First-principles data

formula	system	method	remark	binding energy (positive if bound) relative to interstitial H 4.9 Å into the amorphous In2O3 (Fermi level at the VBM of amorphous In2O3) [eV]	binding energy (positive if bound) relative to interstitial H 4.9 Å into the amorphous In2O3 (Fermi level at mid-gap of amorphous In2O3) [eV]
Al_In-H complex near the a-HfO2/a-In2O3 interface	3.0 angstroms inside the In2O3 (amorphous) from interface 1	HSE06	one site in one model; its depth differs with its charge; not checked against measurements	-0.21	-0.21